First-principles data

| Crystal | Symmetry | System | Method | Remark | Result |
|---|---|---|---|---|---|
| MnVN₂ | R3̄m | - | SevenNet-l3i5 (machine-learned potential) | - | bulk modulus 300 GPa |
| MnCo₂ | P3̄m1 | - | PBEsol | - | electronic DOS in a window of about ±0.2 eV centered on the Fermi energy 1.536 states/eV per atom; Fermi velocity averaged over the Fermi surface 2.864 10⁵ m/s |
| antifluorite K₂S | - | Cl substituting for S (ClS), 1 out of 8 | r2SCAN | doubtful | net spin magnetization integrated over the cell 0.001 μ_B; maximum atom-resolved spin moment 0.000 μ_B |
| CaMgRb₂F₆ | Fm3̄m | - | PBE | - | VRH shear modulus G 32.28 GPa; isotropic Young's modulus in the Voigt–Reuss–Hill (VRH) scheme 81.08 GPa; ω_max(Γ) of the simulation cell 446.9 cm⁻¹; ν (Hill average) 0.256; polycrystalline longitudinal elastic wave velocity v_l 5.210 km s⁻¹; transverse sound velocity v_t of the polycrystalline aggregate 2.985 km s⁻¹ |